DFT results

cubic CuIn3I4 (I-43m) by r²SCAN+rVV10 => density 5.58 g/cm³, energy above competing phases 103 meV/atom, cohesive energy 2.61 eV/atom
orthorhombic SbF3 (Aea2) by r2SCAN meta-GGA (remark: without LO-TO splitting) => top optical phonon 586 cm-1
hexagonal Li5BCH2 (P-6m2) by r2SCAN meta-GGA => phonon-limited resistivity at 300 K 19.1 μΩ cm
monoclinic TlBiO2 (P2) by HSE06 hybrid DFT => volume 22.0 Å³/atom